Within PBEsol, Ru/Rh(111) surface alloy with 0.25 ML Ru in the top layer (remark: the added element's arrangement is assumed) is found to have an E_d − E_F (outermost-layer Rh atoms) of -1.92 eV and an E_d − E_F (outermost-layer Ru atoms) of -1.51 eV.